First-principles data

| Crystal | Space group | System | expt. | Functional | Remark | Result |
|---|---|---|---|---|---|---|
| TiSiGe(010) | Fdd2 | thickness t = 4.3 Å | - | DFT-PBEsol | - | DOS near EF (about ±0.2 eV) 0.793 states/eV per atom |
| InAgBaP₂ | C2/m | neutral P monovacancy (V_P) (3-fold site), 30-site supercell | - | DFT-HSE06 | - | theoretical largest energy gap near the Fermi level 0.427 eV; theoretical HOMO-LUMO energy gap ΔEHL 0.000 eV |
| Ta3Au | P4/mmm | neutral Ta-on-Au antisite, 32-atom cell | - | OFR2 | - | DOS near EF (about ±0.4 eV) 0.876 states/eV per atom |
| 4H-SiC | P63mc | Zn substituting for Si (site 2 of 2), 1 in 16 | - | MS1 | doubtful: it includes the strain energy of another functional's geometry | energy of substitution 4.38 eV |
| NiCoFeMn(112̄0) | P3m1 | thickness t = 3.7 Å | - | DFT-r2SCAN | - | theoretical band gap 0.00 eV |
| Hf₃S₃Se₂Te | P3m1 | neutral Se on the Te site (Se_Te), 36-site supercell | - | r2SCAN+D3(BJ) | - | mean outward relaxation of the nearest neighbours around the defect -0.041 Å; maximum atomic displacement in the host lattice 0.042 Å |
| Cd₂MgSSe₂(010) | Cmc2₁ | thickness t = 10.9 Å | - | PBEsol+D3 | - | E_vac − E_VBM 5.93 eV |
| OII-hafnium dioxide | - | In on the Hf site (In_Hf), substitution level 1/8 | undoped HfO2 (phase not stated): band gap 5.5 eV | HISS | - | theoretical largest energy gap near the Fermi level 3.056 eV; theoretical HOMO-LUMO energy gap ΔEHL 2.407 eV; total magnetic moment per cell 1 μB; largest local magnetic moment (spin contribution) 0.753 μB |
| Pb₂SrTe₂Se | C2 | - | - | PET-OMat-S (machine-learned potential) | - | heat of formation -0.91 eV/atom |
| In₆PAs₅ | R3 | - | - | DFT-HSE06 | - | a 7.419 Å; length of lattice vector c 21.10 Å; crystallographic density Dx 5.421 g/cm³; average nearest-neighbour interatomic distance 2.607 Å; avg. distance from In to its 4 NNs 2.628 Å |
| Pt₆ScY₅ | C2/m | - | - | DFT-r2SCAN | - | a 8.462 Å; unit-cell parameter b 14.65 Å; length of lattice vector c 4.869 Å |
| NbAu2 | I4/mmm | Zr substituting for Nb, 1 in 9 | - | DFT-r2SCAN | - | a 2.951 Å; length of lattice vector c 12.15 Å; mean dopant–neighbour distance over the 12 closest atoms 2.931 Å; ΔV_atom/V_atom 0.945 % |